Computed values

formula	space group	system	theory	phonon frequency at 50% of cumulative κ_lat (grain size 100 nm) [cm-1]	phonon frequency at 90% of cumulative κ_lat (grain size 100 nm) [cm-1]
Na₂CaV₄O₁₂	P4/nbm, #125	at 300 kelvin	r2SCAN	66	259
CdInSbSe	R3m, #160	at 600 kelvin	r²SCAN+rVV10	36	76
BaAu₂GeSe₃S	P1, #1	at 300 kelvin	r²SCAN+rVV10	27	69
B8 aluminum phosphide	-	at 600 kelvin	r2SCAN	165	290
α-chromia	-	at 600 kelvin	r²SCAN+U	166	325
Ce₂N₂Se	P3̄m1, #164	at 600 kelvin	r2SCAN	88	139
Fr3Fe2Cl9	P63/mmc	at 300 K	r²SCAN+U+rVV10	20	50
Sr2FeSbO6	P21/c	at 600 K	r²SCAN+U	95	385
strontium dodecahydro-closo-dodecaborate (SrB₁₂H₁₂)	P31c, #159	at 600 kelvin	r2SCAN	52	90
MnTi₂O₅	C2/c, #15	at 300 kelvin	r²SCAN+U	94	299
K₂PtS₂	Immm, #71	at 600 kelvin	r2SCAN	66	136
ZnInAlSe₄	I4̄, #82	at 600 kelvin	r²SCAN+rVV10	43	80